formula & system & method & remark & Arrhenius activation energy at 250 °C, relative to the adsorbed state [eV] & base-10 logarithm of the unimolecular rate constant from the adsorbed state in s⁻¹ at 250 °C & log10 k$_{r}$ (reverse reaction, k$_{r}$ in s⁻¹) at 250 °C & log10 of forward reaction events per site per second at 250 °C, disregarding the reverse reaction \\
\hline
a-SiO$_{2}$ with an OH site density of 4.1 sites/nm² & reaction O-H* + Ru(acac)2(CO)2 → O-Ru(acac)(CO)2* + Hacac (Ru(acac)2(CO)2 = bis(acetylacetonato)dicarbonylruthenium), in-plane cell area 1.45 nm², pressure of the gas 10 Pa & transition-state theory on optB88-vdW//r2SCAN+rVV10 & r2SCAN+rVV10 missed its lab check on sticking probabilities; an approximate top, which may be no true saddle; crowded by its periodic images; one patch of a glass that a learned potential made; the saddle may be that of another motion; the slab has a lower form & 0.98 & 3.1 & 6.8 & 0.8 \\